First-principles data

- InAlSb2 (space group P-4m2), start: r²SCAN, carriers: electrons: G₀W₀@r2SCAN, with spin-orbit coupling where it matters, averaged at 300 K, over all directions average electron effective mass m$_e$* from G0W0 0.10 m0
- chalcopyrite AgAlSe2 (space group I-42d): G₀W₀@r2SCAN, with spin-orbit coupling where it matters, averaged at 300 K, over all directions average electron effective mass m$_e$* from G0W0 0.167 m0
- Ti3Sn7O20 (space group Cmmm): G₀W₀@r2SCAN, with spin-orbit coupling where it matters, averaged at 300 K, over all directions average electron effective mass m$_e$* from G0W0 1.904 m0
- TlLaTiO4 (space group P4/nmm): G₀W₀@r2SCAN, with spin-orbit coupling where it matters, averaged at 300 K, over all directions average electron effective mass m$_e$* from G0W0 0.567 m0
- orthorhombic BaSrZr$_2$O$_6$ (space group Cmmm, No. 65): G₀W₀@r2SCAN, with spin-orbit coupling where it matters, averaged at 300 K, over all directions average electron effective mass m$_e$* from G0W0 0.539 m0
- AgIn2PSe2 (space group I-4m2): G₀W₀@r2SCAN, with spin-orbit coupling where it matters, averaged at 300 K, over all directions average electron effective mass m$_e$* from G0W0 0.0889 m0
- wolframite-type ScTaO4 (space group P2/c): G₀W₀@r2SCAN, with spin-orbit coupling where it matters, averaged at 300 K, over all directions average electron effective mass m$_e$* from G0W0 2.28 m0
- tetragonal silver orthosilicate (space group P4$_2$/n, No. 86): G₀W₀@r2SCAN, with spin-orbit coupling where it matters, averaged at 300 K, over all directions average electron effective mass m$_e$* from G0W0 0.802 m0